First-principles data

[harmonic transition-state theory on optB88-vdW//rev-vdW-DF2] CH3CH2CH2CH3(ads) → CH3CH2CH2CH2(ads) + H(ads) on the Ru(10-15) surface (remark: the same calculation in rev-vdW-DF2 missed its lab check on barriers): 200 °C forward rate constant, log10(k/s⁻¹) = 8.1, 300 °C forward rate constant, log10(k/s⁻¹) = 8.8, 400 °C forward rate constant, log10(k/s⁻¹) = 9.3, log10 of the site-normalized backward rate constant in s⁻¹ at unit coverages, 300 °C = 5.8, log10 of the reactive sticking probability at 300 °C = -0.5